TiN(100) (bare) versus OH-terminated a-Al$_2$O$_3$ at 7.2 per nm², initial uptake of bis(ethylbenzene)molybdenum after the inhibitor butanal (100 Pa; a layer with a one-molecule gap in each cell wherever it stays), precursor at 10 Pa; transition-state theory on rev-vdW-DF2//r2SCAN+rVV10 (no better than guessing on published processes) (remark: this method missed its lab check on sticking probabilities; first steps on ideal surfaces, not a film's selectivity; one patch of a glass that a learned potential made; the slab has a lower form; this approach missed its lab check on selectivity; uptake on Al2O3 is rough; uptake on TiN(100) is rough); log₁₀(r(TiN(100))/r(Al$_2$O$_3$)), T = 150 °C -6.6